Task: estimate the optB88-vdW result for tetragonal tantalum niobium carbide (Ta3NbC4) (No. 139) (-0.75% uniaxial strain along [100]).
Answer: density of states within about 0.2 eV of the Fermi level 0.317 states/eV per atom